DFT results

Compound  Symmetry  System  Functional  Remark  Result
Ba6O5F  C2/m  N substituting for O (site 3 of 3), 1 in 15  HSEsol  -  electronic DOS in a window of about ±0.4 eV centered on the Fermi energy 0.138 states/eV per atom
HfTi4NbN6  P3m1, no. 156  Sn(Ti) (site 1 of 4), 1 out of 16  DFT (PBEsol)  -  substitution energy 7.00 eV
MgRh4In3  I4/mmm, no. 139  -  SevenNet-0 (machine-learned potential)  -  C44 61.17 GPa; VRH Poisson's ratio 0.377
Mn2AgAl3  P4/mmm, no. 123  Vac(Al)⁰ (next to 4 Al and 8 Mn), 24-atom simulation cell  DFT (PBEsol)  -  electronic DOS in a window of about ±0.4 eV centered on the Fermi energy 0.520 states/eV per atom; spin polarization near the Fermi level -29.22 %; net spin magnetisation per cell 18.38 μB; largest atomic spin magnetic moment 2.350 μB
(100)-oriented Y2ZrP3 surface  I4/mmm, no. 139  thickness t = 7.7 Å  hybrid DFT (HSE06)  -  computed band gap 0.00 eV
HfTiRh6  P4/mmm, no. 123  Ti(Hf)⁰, 32-site supercell, all Δμ = 0 relative to the elemental phases  DFT (r2SCAN)  -  formation enthalpy 0.42 eV
Hf2Co3Ge  -  (10-10) film, about 9 Å thick (on the ordered crystal's own axes), with Cu for the outermost Co  DFT (PBEsol)  -  electronic DOS in a window of about ±0.2 eV centered on the Fermi energy 0.807 states/eV per atom
PbSnS3  Pnma  Bi substituting for Sn, 1 in 8  MACE-MPA-0 (machine-learned potential)  doubtful: it includes the strain energy of another functional's geometry  substitution energy 0.71 eV
(11-20)-oriented Mg6Pd2Zn surface  P-3m1, no. 164  thickness t = 6.9 Å  DFT (PBEsol)  -  work function φ 3.91 eV
La4InCl5  C2/m, no. 12  Vac(La)⁰ (next to 5 Cl and 1 In), 30-atom simulation cell  DFT (r2SCAN)  -  electronic DOS in a window of about ±0.4 eV centered on the Fermi energy 0.535 states/eV per atom
Co2InAg3Cu4  Amm2, no. 38  -  hybrid DFT (HSE06)  -  electronic DOS in a window of about ±0.4 eV centered on the Fermi energy 0.272 states/eV per atom; spin polarization near the Fermi level -10.29 %; largest atomic spin magnetic moment 1.919 μB
(110)-oriented RbHgF2Br surface  P21/m, no. 11  thickness t = 3.9 Å  hybrid DFT (HSE06)  -  computed minimum vertical band gap 4.487 eV
(11-20)-oriented RbErO2 surface  R-3m, no. 166  thickness t = 5.2 Å  DFT (PBEsol)  -  largest atomic spin magnetic moment 2.861 μB
Mn2Pd3Ag5Au  Cm  -  DFT (PBEsol)  -  net magnetization 0.78 μ_B/atom
(010)-oriented CdHg4Te5 surface  Imm2, no. 44  thickness t = 11.5 Å  DFT (r2SCAN)  -  electron affinity (EA) 4.23 eV
Au7Sb3  C2/m, no. 12  -  DFT (PBEsol)  -  electronic DOS in a window of about ±0.4 eV centered on the Fermi energy 0.374 states/eV per atom